Computed values

| Crystal | Space group | System | Functional | Remark | Formation energy E_f [eV] |
|---|---|---|---|---|---|
| 2H-molybdenum ditelluride | P6_3/mmc | neutral Mo vacancy, 24-atom supercell, Te-rich conditions | r²SCAN | doubtful: it includes the strain energy of another functional's geometry | 2.55 |
| CdZn4Se5 | Cm | neutral Se vacancy (site 4 of 5), 30-atom cell, from the pure elements | PBEsol+D3(BJ) | doubtful: it includes the strain energy of another functional's geometry | 3.92 |